We ran r2SCAN ΔSCF on r2SCAN+rVV10 geometries on a surface Ti atom (bonded to H and 5 N; 0.1 Å below the adsorbate-free surface's top heavy atom; one of 3 alike) beside the adsorbed product of the step SiH3* → SiH2* + H* (earlier: SiH3(NiPr2) dissociates at its bond to NiPr2) on clean TiN(100) (coverage 0.86 per nm²) (remark: its lab check passed, but had no case like this; the product may have lower forms) and found that its XPS chemical shift of Ti 2p3/2 from the substrate component is 0.08 eV, its ΔBE_initial(Ti 2p3/2) vs. substrate peak is 0.14 eV and its final-state (screening) contribution to the Ti 2p3/2 binding energy shift from the substrate line is -0.06 eV.